According to r2SCAN meta-GGA, the Ni2TaGa (1 1 0) surface [No. 225] (top layer Ni2TaGa, then Ni2TaGa) has a mean of the two principal surface stresses (tension positive) of 3.3 N/m.
According to r2SCAN meta-GGA, the BaMg2 (10-11) surface [No. 194] (top layer Mg, then Mg and Mg) has a work function Φ of 2.82 eV.
According to HSE06 hybrid DFT, the Sr2CaSbN (1 0 0) surface [No. 123] (top layer half a plane of SrCaN, then SrSb, from the bulk band edges) has an electron affinity χ of 1.45 eV.
At the HSE06 hybrid DFT level, the (001) surface of Ag2NiGaF7 [Imma] (ending in F over 2 F, from the bulk band edges) shows an electron affinity χ of 4.26 eV.
According to HSE06 hybrid DFT, the orthorhombic lithium titanyl phosphate (0 1 0) surface (top layer half a plane of Li, then O, from the bulk band edges) has an electron affinity χ of 2.69 eV.
According to r2SCAN with HSE06 band edges, the point defect Cu_{Mg} in Mg3As2 (magnesium arsenide) [No. 206] (in the growth environment that most promotes this defect) (remark: further charges may be stable) has a defect formation energy at the valence band maximum (q = 0) of 1.21 eV and a defect formation energy at the valence band maximum (q = -1) of 2.01 eV.
At the r2SCAN meta-GGA level, the Cu4In3AlSe8 (0 0 1) surface [No. 1] (top layer Se, then In and Se, from the bulk band edges) shows an ionization potential (IP) of 5.11 eV.
At the r2SCAN+rVV10 with HSE06 band edges level, the point defect S_{i} in SrIn2S4 (strontium indium sulfide) [No. 70] shows an E(2+/+) - E_VBM of 0.76 eV, an E_CBM - E(2+/+) of 2.45 eV, an E(+/0) - E_VBM of 0.84 eV, an E_CBM - E(+/0) of 2.38 eV, an E(0/2−) - E_VBM of 2.10 eV and an E_CBM - E(0/2−) of 1.12 eV.